## HF2⁻-mediated Ge–O bond cleavage in the GeF3-OSi(OH)3 cluster model of germanium silicate in aqueous solution, 1 M etchant, 3 more waters treated explicitly, associative channel
ωB97M-V/SMD//B3LYP-D4 results
remark: this method missed its lab check
gas-phase electronic part of the Gibbs energy barrier at 25 °C: 40.4 kJ/mol
continuum solvation part of the Gibbs energy barrier at 25 °C: 4.6 kJ/mol
zero-point part of the Gibbs energy barrier at 25 °C: -4.8 kJ/mol
thermal enthalpy part of the Gibbs energy barrier at 25 °C: 1.8 kJ/mol
entropic (-TΔS) part of the Gibbs energy barrier at 25 °C: -5.1 kJ/mol

## aqueous cleavage of the Ge-Ge bond of Ge(OH)2-Ge on an edge of a ten-atom cage cut from germanium and capped with H, as on a (100) face (a cluster model of germanium) by HF2⁻, 1 M etchant, 3 more waters treated explicitly, associative channel
ωB97M-V/SMD//B3LYP-D4 results
remark: this method missed its lab check; ωB97M-V's barriers for Ge and SiGe are far above those from measured etch rates
gas-phase electronic part of the Gibbs energy barrier at 25 °C: -32.9 kJ/mol
continuum solvation part of the Gibbs energy barrier at 25 °C: 91.6 kJ/mol
zero-point part of the Gibbs energy barrier at 25 °C: -3.2 kJ/mol
thermal enthalpy part of the Gibbs energy barrier at 25 °C: -1.6 kJ/mol
entropic (-TΔS) part of the Gibbs energy barrier at 25 °C: 61.3 kJ/mol

## the aqueous oxidation of the Ge-H bond of GeH(SiH3)2-H (a cluster model of SiGe) by ClO⁻, 3 further explicit waters, etchant at 1 mol/L, one-step oxidation
ωB97M-V/SMD//B3LYP-D4 results
remark: this method missed its lab check; B3LYP-D4 and ωB97M-V disagree, so the saddle may be misplaced; only the oxidant's O transfer was searched, and its Cl transfer may be much faster; ωB97M-V's barriers for Ge and SiGe are far above those from measured etch rates
gas-phase electronic part of the Gibbs energy barrier at 25 °C: 53.8 kJ/mol
continuum solvation part of the Gibbs energy barrier at 25 °C: 17.5 kJ/mol
zero-point part of the Gibbs energy barrier at 25 °C: 1.8 kJ/mol
thermal enthalpy part of the Gibbs energy barrier at 25 °C: -1.3 kJ/mol
entropic (-TΔS) part of the Gibbs energy barrier at 25 °C: 57.7 kJ/mol

## oxidation by H2O2(aq) combined with H3O⁺ of the indium-arsenic bond in the In(OH)2(H2O)-AsH2 cluster used to model InAs, stepwise oxidation mechanism, with 3 additional explicit waters, etchant as a preformed complex at 1 M
ωB97M-V/SMD//B3LYP-D4 results
remark: this method missed its lab check; B3LYP-D4 and ωB97M-V disagree, so the saddle may be misplaced; probably too high, as this functional overestimates saddles with a long O-O bond; the metal has fewer neighbors than in many solids, so may react far more easily than its film; the metal may hold too few waters; ωB97M-V's barriers on metals are below measured ones
gas-phase electronic part of the Gibbs energy barrier at 25 °C: 165.9 kJ/mol
continuum solvation part of the Gibbs energy barrier at 25 °C: -31.9 kJ/mol
thermal enthalpy part of the Gibbs energy barrier at 25 °C: 5.5 kJ/mol
entropic (-TΔS) part of the Gibbs energy barrier at 25 °C: -14.4 kJ/mol